Computed values

adsorbate-free Ir(111), C atom (bonded to H and 2 C, and to 2 Ir of the surface; C-C 1.45 to 1.48 Å, C-surface Ir 2.14 to 2.34 Å) of intact adsorbed CoCp2, coverage 0.98 per nm²; r2SCAN ΔSCF on r2SCAN+rVV10 geometries (remark: not checked against measurements; partly dissociated, with a bond stretched by over 18%); shift in C 1s core ionisation energy (binding energy plus adsorbate-free surface work function) relative to carbon attached to 4 H in CH4 gas: -0.53 eV; initial-state component of the C 1s XPS chemical shift with respect to C coordinated by 4 H in gaseous CH4, after addition of the adsorbate-free substrate's work function: 3.94 eV; final-state (FS) term of the C 1s CLS (ref. C bound to 4 H in CH4 gas, adsorbate-free surface WF added): -4.47 eV
glassy In2O3, O atom (bonded to 4 In; 3.43 Å from the defect) at an O vacancy (charge 0; the missing O was bonded to 3 In; nearest metals In at 1.8 Å, In at 1.8 Å, In at 2.5 Å, In at 3.4 Å and In at 3.7 Å); r2SCAN (remark: not checked against measurements; a learned potential made the glass; with the core hole its sign may differ); initial-state O 1s core-level binding energy shift relative to the O average in the defect-free film: 0.18 eV; initial-state oxygen 1s core-electron binding energy minus that of the same atom without the defect: -0.16 eV
SiHOCH(CH2N(CH3)2)(CH3)* → SiOCH(CH2N(CH3)2)(CH3)* + H* on the Ni/Si-terminated NiSi(111) surface; harmonic transition-state theory on r2SCAN+rVV10//rev-vdW-DF2 (remark: the same calculation in rev-vdW-DF2 missed its lab check on barriers; the saddle has no imaginary mode on a rigid slab); log10 k_b (s⁻¹ per site, unit coverages) at 300 °C: -0.7
low quartz (SiO2), interstitial Ca, in the lowest form on its migration path; PBEsol (remark: not checked against measurements); relaxation volume at charge +2, Fermi level at the top of the valence band: 13.5 Å^3; relaxation volume in charge state +2 with the Fermi level at the conduction band minimum: 38.5 Å^3
Mo(110)-supported Al6 cluster, lowest form found, unreacted with the surface; PBEsol (remark: the same calculation in r2SCAN+rVV10 missed its lab check); energy gain per atom on clustering of isolated adatoms (positive if clustering is favourable): 0.33 eV; single-atom removal energy, referenced to an isolated adatom on the surface: 0.41 eV; formation energy per metal atom (reference: bulk metal): -0.74 eV; cohesive energy per atom of the adsorbed cluster, including its bonding to the surface, vs. free atoms (positive = bound): 4.55 eV; E_4 + E_2 − E_N (adsorbed clusters, N the total number of atoms): 0.41 eV; E_3 + E_3 − E_N (adsorbed clusters, N the total number of atoms): 0.56 eV
gas-phase reaction MoO2(Me-amd)2 + NH3 → MoO2(NH2)(Me-amd) + HMe-amd, Me-amd: N,N'-dimethylacetamidinato; transition-state theory on r2SCAN-D4//PBE0-D3(BJ) (remark: not checked against measurements; the saddle lies below the separated products; the barrier from the reactants' complex may be much higher); base-10 logarithm of the per-molecule reaction rate in s⁻¹ at 200 °C and p(co-reactant) = 100 Pa: -0.5; base-10 logarithm of the per-molecule reaction rate in s⁻¹ at 300 °C and p(co-reactant) = 100 Pa: -0.2; base-10 logarithm of the per-molecule reaction rate in s⁻¹ at 400 °C and p(co-reactant) = 100 Pa: 0.0
SiH3SiHSiH3* → SiH3SiH* + SiH3* on Ni-terminated δ-Ni2Si(100) (lattice parameters b < a < c); harmonic transition-state theory on r2SCAN+rVV10//rev-vdW-DF2 (remark: the same calculation in rev-vdW-DF2 missed its lab check on barriers; the barrier may be too low, as DFT didn't follow the whole path; only an estimate, as no saddle converged); log10 k_b (s⁻¹ per site, unit coverages) at 300 °C: 4.6
a C dangling bond (backed by three Si) near the interface of SiO2 on the polar faces of 4H-SiC, 0.8 Å into the 4H-SiC from interface 2, the C face, (000-1), of 4H-SiC against SiO2, total charge 0, reaction: C• + H2O → C-OH + H; RPBE (remark: one path at one site in one model; not checked against measurements); energy of the initial state with respect to the neutral dangling bond plus free H2O: 1.17 eV; transition-state energy, E_TS, with the bare neutral dangling bond and H2O in the gas phase as the energy zero: 3.38 eV; FS energy referenced to the separated reactants, neutral dangling bond and gas-phase H2O: 2.65 eV
Si-I, Al–vacancy complex (Al_Si–V_Si), charge -2, spin 1/2, about C2h symmetry, nucleus: Si with 3 Si at 2.35 to 2.41 Å and 1 Al at 2.74 Å, with the most spin, mean of 4 alike; PBEsol on HSE06 geometries; Voronoi spin population of the atom: 0.102 electrons
amorphous In-Ga-Zn oxide (In:Ga:Zn = 2:1:3), Zn atom (bonded to 4 O at 1.94 to 2.01 Å), defect-free, quenched sample 2; HSE06 on r2SCAN geometries (remark: such values missed their lab check; a learned potential made the glass; the sign means little, as η is near 1); ⁶⁷Zn quadrupole coupling constant (C_Q): -11.8 MHz
SiC [P63mc], I2 stacking fault on (0001); r2SCAN; planar fault energy: -43.8 mJ/m²; unrelaxed fault energy: -42.0 mJ/m²
gaseous SiMe2F, name: fluorodimethylsilicon; CCSD(T)//ωB97X-D3(BJ) (remark: not checked against measurements); VIE: 7.97 eV; adiabatic ionization energy: 6.77 eV; vertical electron affinity EA_v: 0.58 eV; vertical detachment energy of the anion: 1.76 eV
one Ir atom on free-standing graphene with a four-atom hole (one C and its three neighbours) whose 6 rim atoms each carry one H; r2SCAN+rVV10 (remark: not checked against measurements; a trap on the path costs more to leave; leaving the opening costs more); activation energy for penetration of the sheet from the site where it lands: 1.36 eV
β-Si3N4 [P6_3/m, hexagonal], interstitial Ti, charge +2, spin 1, about S6 symmetry, nucleus: Ti with 6 N at 2.39 Å, part of the defect and with the most spin; r2SCAN on HSE06 geometries (remark: not checked against measurements); nuclear quadrupole coupling constant C_Q of ⁴⁷Ti: 49.1 MHz
TiSi2 [Fddd, orthorhombic], vacancies created by randomly removing Si atoms, 6.2 per 100 lattice sites, or 9% of the Si sites, atoms at rest, averaged over directions; LDA + Kubo-Greenwood on PBEsol geometries (remark: not checked against measurements); ρ_res: 109 uOhm cm; residual resistivity per unit defect concentration: 18 μΩ cm per % of sites
Si_N (inner site) in free-standing monolayer WSi2N4; HSE06 (remark: the same atoms are lower as another defect; not checked against measurements); formation energy when neutral (from diamond-structure Si and N2 gas): 7.35 eV
initially bare Ge(100), with buckled dimers (p(2×2)), after adsorbing 3.1 HF per nm², reaction HF(g) → HF(surface, split or whole), 1.28 nm² cell; RPBE//r2SCAN+rVV10 (remark: r2SCAN+rVV10 missed its lab check on metals); integral reaction energy at this coverage, averaged from zero coverage: -1.05 eV; average reaction energy from 1.6 per nm² to this coverage: -1.05 eV
AlMe3 adsorbed on bare α-Al2O3(0001), coverage 0.73 per nm², reacted: split into AlCH3 (on O) and 2 × CH3 (on Al), 2 Al-C bonds opened; RPBE-D3//r2SCAN+rVV10 (remark: not checked against measurements; counts from the monomer, though the vapour can be largely dimers; other products may be lower); reactive adsorption energy from the gas (negative if exothermic): -4.04 eV
adsorbed Si atom on B20 RhSi(111) with Si termination, ideal cut, lowest-energy termination; PBEsol + transition-state theory with r2SCAN vibrations (remark: the same calculation in r2SCAN missed its lab check on pure metals' adatoms; this ideal face wouldn't be stable in equilibrium); log10 of the defect diffusion coefficient in cm²/s at 300 °C: -10.3; common logarithm of the surface mass-transport product δD (cm³/s) in stoichiometric material at 100 °C: -34.3; common logarithm of the surface mass-transport product δD (cm³/s) in stoichiometric material at 300 °C: -25.6; common logarithm of the surface mass-transport product δD (cm³/s) in stoichiometric material at 400 °C: -23.2
gaseous RhCp(chd), name: (1,3-cyclohexadiene)(cyclopentadienyl)rhodium; binary-encounter-Bethe (BEB) theory on Hartree-Fock orbitals with an ωB97M-V threshold (remark: not checked against measurements; Hartree-Fock's electronic state may differ from DFT's); Maxwellian-averaged ionization rate coefficient at an electron temperature of 2 eV: 1.4e-15 m³/s; Maxwellian-averaged ionization rate coefficient at an electron temperature of 3 eV: 8.5e-15 m³/s; Maxwellian-averaged ionization rate coefficient at an electron temperature of 5 eV: 4.6e-14 m³/s; Maxwellian-averaged ionization rate coefficient at an electron temperature of 10 eV: 2.2e-13 m³/s
BBB adsorbed on Rh(111); r2SCAN+rVV10//rev-vdW-DF2 (remark: the same calculation in rev-vdW-DF2 missed its lab check; the slab's lower magnetic state isn't used); formation energy ΔE_f with respect to gaseous BH3 and H2: -4.20 eV
the reaction AlH(CH3)Cl* → AlHCl* + CH3* on Al/Sc-terminated Al3Sc(111); RPBE//rev-vdW-DF2 (remark: this method puts whole depositions too far uphill); reaction energy relative to isolated adsorbed species, without coadsorbate interactions: 0.17 eV
wurtzite-structure Al0.75Sc0.25N with 8.33% of its cation sites occupied by La, (0001) film at -1% biaxial strain, one quasi-random Al32Sc12La4N48 cell, single domain; r2SCAN (remark: not checked against measurements); e33: 2.01 C/m2; e31: -0.66 C/m2; e15: -0.49 C/m2; piezoelectric modulus e31,f of a laterally clamped film: -1.61 C/m2
WSi2 [I4/mmm, tetragonal], freestanding 0.68 nm (110) film, 3 atomic layers, with 5.6 N atoms/nm² adsorbed in an ordered layer on the top face; PBEsol on rescaled r2SCAN geometries (remark: this method missed its lab check on elements' work functions); WF (avg. of top and bottom faces): 4.99 eV